As1 La1 O1 Pt1 [P4/nmm] by hybrid DFT (HSE06) (remark: doubtful: it includes the strain energy of another functional's geometry) → formation energy -2.00 eV/atom
Cd1 S3 Zn2 [P3m1] by DFT (LDA) → hole mass (harmonic mean over directions) 0.399 m_e
Hf1 Mo1 Se3 Te1 [P3m1] by rVV10 → density of states within about 0.2 eV of the Fermi level 0.359 states/eV per atom, shear modulus (Hill average) 12.92 GPa, Young's modulus (Hill average) 34.75 GPa, elastic constant C11 76.01 GPa, elastic constant C12 46.26 GPa, elastic constant C13 14.79 GPa
Cd2 Hg1 Se4 Zn1 [Cm] by DFT (r2SCAN) → mean distance from Hg to its 4 nearest neighbours 2.661 Å, mean distance from Zn to its 4 nearest neighbours 2.498 Å
Cd1 Hg1 Te8 Zn6 [P3m1] by PET-MAD-S 1.6 (machine-learned potential) → lowest optical phonon at the zone centre (negative if imaginary) 16.90 cm⁻¹, mean lattice thermal conductivity at 300 K 3.745 W/(m K), lattice thermal conductivity across the c axis at 300 K 4.660 W/(m K), lattice thermal conductivity along the c axis at 300 K 1.916 W/(m K), mean lattice thermal conductivity at 300 K with a single isotope of each element 3.870 W/(m K)
ordered Zr₀.₇₅Ti₀.₂₅O₂ [P4̄3m] by DFT (PBEsol) → formation energy -3.41 eV/atom
KNaYScSe4 [P2/m] by PET-OMAD-S (machine-learned potential) → shear modulus (Hill average) 24.35 GPa, Young's modulus (Hill average) 60.86 GPa, Poisson's ratio (Hill average) 0.250, longitudinal speed of sound in a polycrystal 4.195 km/s, transverse speed of sound in a polycrystal 2.423 km/s, elastic Debye temperature 271.7 K
As1 Au2 Cs3 K1 P1 [Pm], +2% biaxial strain in the (001) plane by DFT (LDA) → computed smallest direct gap 0.759 eV
C2 F1 Hf3 [P3̄m1] by r2SCAN-L → volume 13.2 Å³/atom
C5P4 [R3c] by B3LYP → computed band gap 3.90 eV
Ge1 Mg4 O8 Si1 [F4̄3m] by DFT (PBEsol) → static dielectric constant 8.2
C5 Si3 Ta2 [P3m1], -2.25% uniaxial strain along [0001], other dimensions held by DFT (r2SCAN) (remark: without LO-TO splitting) → highest zone-center phonon 858 cm-1
Ba2 Si1 Zn3 [P6̄m2] by DFT (PBEsol) → resistivity at 300 K 42.6 μΩ cm
Co2 Fe1 N1 Pd1 [P4/mmm], +3.38% shear strain between [110] and [001] by DFT (r2SCAN) (remark: without LO-TO splitting) → highest zone-center phonon 662 cm-1
Ti2WCu [P4/mmm] by DFT (r2SCAN) → resistivity times mean free path, ρλ (in the basal plane) 7.740 10⁻¹⁶ Ω m², resistivity times mean free path, ρλ (along c) 10.62 10⁻¹⁶ Ω m²
Cu2MgSiSe2Te2 [C2] by PET-OMat-S (machine-learned potential) (remark: without LO-TO splitting) → highest zone-center phonon 369 cm-1
Ag2 Au1 Zn1 [I4/mmm] by HSEsol → computed band gap 0.00 eV
F5 Rb2 Sb1 [Cmcm] by DFT (PBEsol) → volume 18.9 Å³/atom
AlSb [F-43m], +0.75% shear strain between [110] and [001] by hybrid DFT (HSE06) → lowest optical phonon at the zone centre (negative if imaginary) 318.4 cm⁻¹
N2 V1 W2 Zr1 [Amm2] by DFT (PBEsol) → density of states within about 0.2 eV of the Fermi level 0.587 states/eV per atom, Drude plasma energy (mean over directions) 3.589 eV, resistivity times mean free path, ρλ (mean over directions) 13.00 10⁻¹⁶ Ω m²
Au3 Li1 Lu4 [P4/mmm] by hybrid DFT (HSE06) → bulk modulus 62 GPa
Ag2 Hf1 Li1 Na1 S4 [P4̄2m], -1% biaxial strain in the (001) plane by DFT (r2SCAN) → volume 24.5 Å³/atom
In1 Ni1 Ru1 Sc1 [F4̄3m] by DFT (PBEsol) → bulk modulus 155 GPa
Nb1 O10 P2 Sb1 [P4mm], -0.8% biaxial strain in the (001) plane by HSE06+BSE → refractive index at 589 nm with excitons 1.940
Ba2 H2 Se1 [I4/mmm], -1% biaxial strain in the (100) plane by r2SCAN+D3(BJ) → volume 23.5 Å³/atom
Cd1 Cl6 Cs1 Tl1 [P312] by r2SCAN50+SOC → computed band gap 6.50 eV
Al3 Cu2 Pd1 Zr3 [P6̄2m] by MACE-MPA-0 (machine-learned potential) → elastic constant C44 71.19 GPa, Poisson's ratio (Hill average) 0.293, longitudinal speed of sound in a polycrystal 5.393 km/s, transverse speed of sound in a polycrystal 2.917 km/s, elastic Debye temperature 375.3 K
F6 Sr1 Th1 [Fm3̄m] by DFT (r2SCAN) → formation energy -4.26 eV/atom
Ca2Mg3Zn [R-3m] by DFT (PBEsol) → resistivity at 300 K 16.0 μΩ cm
C1 Ta1 Zr3 [Pm3̄m], on the lattice of Ti3TaC by hybrid DFT (HSE06) → density of states within about 0.2 eV of the Fermi level 0.540 states/eV per atom
N5 Nb2 Ta1 Ti2 [P3m1], on the lattice of TaNb2V2N5 by DFT (PBEsol) → density of states within about 0.2 eV of the Fermi level 0.456 states/eV per atom
Br4 F4 Pb3 Sn1 [Cm], +0.8% uniaxial strain along [010] by rVV10 → volume 26.9 Å³/atom